When cubic W-Re-Tc compound W2ReTc(211) [Fm-3m] is calculated with GGA-PBEsol, the surface energy per unit area is 3.32 J/m2.
When orthorhombic lanthanum gallium tin oxide LaGaSnO5(100) [Pbam] is calculated with r²SCAN, the surface energy per unit area is 1.07 J/m2.
We ran GGA-PBEsol on tetragonal AgPd2Si3Sb2P6(112) [I-42m] and found that its surface energy per unit area is 0.94 J/m2.
When a (103)-oriented surface of tetragonal tricopper germanide (Cu3Ge) [I4/mmm] is calculated with r²SCAN, the surface energy per unit area is 1.10 J/m2.
When the (101) surface of InGeTaO6 [P42nm] is calculated with r²SCAN, the surface energy per unit area is 1.31 J/m2.
We ran r²SCAN on cubic Nb-W-Tc compound NbWTc2(110) [Fm-3m] and found that its surface energy per unit area is 2.77 J/m2.
When rhombohedral barium bismuth cadmium oxide Ba2BiCdO6(01-12) [R-3] is calculated with r²SCAN, the surface energy per unit area is 0.65 J/m2.
When orthorhombic Ca5YPbCBiO(120) [Pmmm] is calculated with r²SCAN, the surface energy per unit area is 0.93 J/m2.
When trigonal WBSe3(11-20) [P3m1] is calculated with r²SCAN+rVV10, the surface energy per unit area is 1.65 J/m2.
We ran r²SCAN+rVV10 on tetragonal ordered In0.5Ga0.5(211) [P4/mmm] and found that its surface energy per unit area is 0.52 J/m2.
We ran r²SCAN on the (013) surface of GeOS [I212121] (remark: perhaps lowered by a distortion) and found that its surface energy per unit area is 0.84 J/m2.
We ran r²SCAN on the (11-20) surface of MgSi10C10 [R3m] and found that its surface energy per unit area is 3.04 J/m2.
When cubic Cu3GeS4(221) [P-43m] is calculated with r²SCAN+rVV10, the surface energy per unit area is 0.77 J/m2.
When tetragonal ordered GaSb0.75As0.25(101) [I-42m] is calculated with r²SCAN+rVV10, the surface energy per unit area is 0.84 J/m2.
We ran r²SCAN on the (102) surface of La2O2Te [I4/mmm] and found that its surface energy per unit area is 0.77 J/m2.
We ran r²SCAN on tetragonal indium tin tantalum oxide InSnTaO6(110) [P42nm] and found that its surface energy per unit area is 1.26 J/m2.
When the (103) surface of Ta2NbRe2 [I4/mmm] is calculated with r²SCAN, the surface energy per unit area is 3.44 J/m2.
When a (01-18)-oriented surface of rhombohedral molybdenum diboride (MoB2) [R-3m] is calculated with GGA-PBEsol, the surface energy per unit area is 2.46 J/m2.
We ran r²SCAN on cubic thallium indium sulfide TlIn2S4(100) [Fd-3m] and found that its surface energy per unit area is 0.27 J/m2.
When cubic scandium copper germanide ScCuGe(100) [F-43m] is calculated with r²SCAN, the surface energy per unit area is 1.54 J/m2.
When orthorhombic Ga2ZnGeN4(120) [Pmn21] is calculated with r²SCAN, the surface energy per unit area is 1.84 J/m2.
When tetragonal Ga2ZnSiN4(110) [I-4] is calculated with r²SCAN, the surface energy per unit area is 3.21 J/m2.
When the (01-17) surface of ZnSc9N10 [P-3m1] is calculated with r²SCAN, the surface energy per unit area is 1.31 J/m2.
We ran r²SCAN+rVV10 on the (10-1) surface of alpha-CF4 [C2/c] and found that its surface energy per unit area is 0.09 J/m2.